DFT (r2SCAN) gives Rh2LiSi2 (space group P4/mbm, #127) a ΔEf of -0.79 eV/atom.
DFT (r2SCAN) predicts that MgTiRh6B (space group F-43m) (no spin) has a crystal density of 9.58 g cm⁻³, a cohesive energy of 5.58 eV/atom and an electronic DOS g(EF) of 0.558 per eV per atom.
DFT (PBE) predicts that CsCl-type GaIr has an elastic shear modulus of 58 GPa and an E of 161 GPa.
r2SCAN+rVV10 predicts that Ca2FeO3Br (space group I4mm) has a net spin moment of 0.00 Bohr magnetons per atom.
DFT (r2SCAN) gives LiO3 (space group Fdd2, #43) a ΔEf of -0.59 eV/atom.
DFT (r2SCAN) predicts that PtLuGe (space group Pnma, #62) has a volume of 18.5 Å^3/atom.
DFT (r2SCAN) predicts that BaCsSb (space group Pnma, #62) has a volume of 48.6 Å^3/atom.
DFT (PBE) predicts that Fe2CaO4 (space group I-4, #82) has a crystal density of 3.33 g cm⁻³, a formation energy ΔEcp relative to the most competing phases of -2 meV per atom and a cohesive energy of 5.25 eV/atom. Experiment gives Fe2CaO4 (Pnma) a density of 4.81 g/cm³.
r2SCAN+rVV10 gives Mg4SiTe2 (space group P3m1, #156) a volume of 28.4 Å^3/atom.
DFT (PBE) predicts that Ga2BeO4 (space group Fd-3m, #227) has a volume of 9.3 Å^3/atom.
r2SCAN fit to orders, Monte Carlo gives FeCuO2 (space group Pna21, #33) (transition: Néel) a Néel point from a spin-model fit to magnetic orders of 743 K. When FeCuO2 (delafossite, R-3m) is measured, the Néel temperature is 16 K (upper of two successive transitions, paramagnetic to antiferromagnetic I).
hybrid DFT (HSE06) gives SrLaNbVO6 (space group Pc) a net spin moment of 0.00 Bohr magnetons per atom.
r2SCAN+rVV10 predicts that MgCu2Br4 (space group P-42m, #111) has a ΔEf of -0.86 eV/atom.
DFT (r2SCAN) gives Ni3LuSi2 (space group P6/mmm, #191) a ΔEf of -0.73 eV/atom.
DFT (r2SCAN) gives NbNaKOF5 (space group Pna21, #33) a net spin moment of 0.00 Bohr magnetons per atom.
DFT (r2SCAN) predicts that HgPbBaF6 (space group P3m1, #156) has a ΔEf of -2.76 eV/atom.
DFT (r2SCAN) predicts that LuScAu (space group Pnma) has a net spin moment of 0.00 Bohr magnetons per atom.
DFT (PBE) gives the (100) facet of zinc-blende HgS (another cut of the same face) a surface energy σ of 1.08 J/m².
DFT (r2SCAN) predicts that Cs2AgAsBr6 (space group Fm-3m) has a ΔEf of -1.16 eV/atom.
DFT (PBE) gives AgKCs2F6 (space group Fm-3m, #225) a largest local moment of 0.88 μ_B, a saturation magnetisation μ_0M_s of 0.00 T and an E(lowest non-FM order) − E(FM) of -4 meV per magnetic atom.
hybrid DFT (HSE06) gives CaPbO3 (space group Pnma) a computed min. direct gap of 1.71 eV.
hybrid DFT (HSE06) predicts that ordered Bi2Te1.5Se1.5 (space group P-3m1, #164) has a computed E_gap of 0.76 eV.
DFT (PBE) predicts that Ir9W9B2 (space group Imm2, #44) has a volume of 14.3 Å^3/atom.
DFT-LDA gives Ti4NbOs2Cu (space group P4/mmm) a net spin moment of 0.00 Bohr magnetons per atom.